PtSnSe₄, sheet
functional: LDA
ionization potential: 5.59 eV

Pb3S2Se in P-3m1, (11-20) surface, 6.3 Å film
functional: GGA-PBEsol
surface energy: 0.62 J/m2

WTaS₃Te in P3m1, No. 156, Al_W, on 1 of 4 sublattice sites
functional: rev-vdW-DF2
lattice constant a: 3.363 Å
lattice constant c: 12.65 Å
mean distance from the doped site to its 6 nearest neighbours: 2.630 Å
change in volume per atom: 2.126 %

beta-GaAlO₃, (100) facet, slab thickness = 10.4 Å
functional: PET-MAD-S 1.6+D3(BJ) (machine-learned potential)
surface energy: 1.19 J/m2